When AlBN2 (Pm) (under +3.6% shear between [010] and [100]) is calculated with rev-vdW-DF2, the mean nearest-neighbor separation is 1.536 Å, the minimum first-shell coordination distance d_min of B is 1.377 Å and the longest B–neighbour distance in the first coordination sphere is 1.377 Å.
When TaAl3 (I4/mmm) (in the unit cell of HfAl3) is calculated with DFT (PBEsol), the mean nearest-neighbor separation is 2.767 Å and the ⟨d⟩ from the Ta site to its 12 NNs is 2.889 Å.
When LiAsF6 (R-3) (in the unit cell of LiPF6) is calculated with DFT (PBEsol), the mean nearest-neighbor separation is 1.784 Å and the ⟨d⟩ from the As site to its 6 NNs is 1.755 Å.
When Pb3CdSe4 (R-3m) (in the unit cell of Pb3CdS4) is calculated with DFT (PBEsol), the mean nearest-neighbor separation is 2.864 Å and the ⟨d⟩ from the Se site to its 6 NNs is 2.890 Å.
We ran DFT (PBEsol) on antifluorite Li2Te (Fm-3m) (+2.4% uniaxial strain along [111], other dimensions held) and found that its mean nearest-neighbor separation is 2.805 Å, its minimum first-shell coordination distance d_min of Li is 2.805 Å and its longest Li–neighbour distance in the first coordination sphere is 2.844 Å.
We ran DFT (PBEsol) on c-BN (+1% biaxial (111) strain at constant perpendicular cell length) and found that its mean nearest-neighbor separation is 1.563 Å, its minimum first-shell coordination distance d_min of B is 1.563 Å and its longest B–neighbour distance in the first coordination sphere is 1.576 Å.
When VSe (P63/mmc) (on the lattice of VP) is calculated with DFT (PBEsol), the mean nearest-neighbor separation is 2.369 Å and the ⟨d⟩ from the Se site to its 6 NNs is 2.369 Å.
We ran DFT (PBEsol) on LaRh2B2C (I4/mmm) (on the lattice of LaNi2B2C) and found that its mean nearest-neighbor separation is 1.873 Å and its ⟨d⟩ from the Rh site to its 4 NNs is 2.112 Å.